Q: What does r²SCAN give for a neutral magnesium vacancy (V_Mg) (next to 2 Cu, 2 La and 8 Mg) in CuLaMg4 (P-62m, #189) (periodic cell with 54 atoms)?
A: The density of states within about 0.4 eV of the Fermi energy is 0.629 states/eV per atom.